DFT results

Within DFT-r2SCAN, RbGaH₂AsO₄F₃ (space group C2/c) is found to have a vibrational frequency with the highest IR intensity of 3197 cm⁻¹, a maximum IR mode intensity of 4068 km/mol, a ΣI_IR of 7811 km/mol and a highest longitudinal-optic (LO) polar mode frequency of 3281 cm⁻¹. KHAs₂O₆ (space group P2₁/c) was studied in DFT-r2SCAN, where its vibrational frequency with the highest IR intensity equals 3225 cm⁻¹, its maximum IR mode intensity equals 1816 km/mol, its ΣI_IR equals 7733 km/mol and its highest longitudinal-optic (LO) polar mode frequency equals 3266 cm⁻¹. CaGd₂O₄ (space group Pnma) was studied in r2SCAN and HSE06, where its vibrational frequency with the highest IR intensity equals 224 cm⁻¹, its maximum IR mode intensity equals 1176 km/mol, its ΣI_IR equals 5888 km/mol and its highest longitudinal-optic (LO) polar mode frequency equals 631 cm⁻¹. Y2MnFeO6 (space group P21/c) was studied in r2SCAN+U and HSE06, where its vibrational frequency with the highest IR intensity equals 346 cm⁻¹, its maximum IR mode intensity equals 1151 km/mol, its ΣI_IR equals 9725 km/mol and its highest longitudinal-optic (LO) polar mode frequency equals 707 cm⁻¹.